DFT results

a-SiO₂ surface at a free OH coverage of 1.4 per nm², one impact of a neutral 5 eV H atom, incident along the normal, on a line that passes 0.34 Å from O 0.6 Å below the top and 1.46 Å from Si 1.2 Å below the top, slab at 0 K / r²SCAN molecular dynamics (remark: one trajectory, not a mean; a learned potential made the glass) / maximum penetration depth of H below the topmost surface atom (negative if above it): 0.05 angstrom / projectile–O d_min over the whole run: 0.77 angstrom / projectile–Si d_min over the whole run: 1.85 angstrom / maximum recoil energy of any O target atom: 0.55 eV / maximum recoil energy of any Si target atom: 0.11 eV / maximum recoil energy of any H target atom: 0.03 eV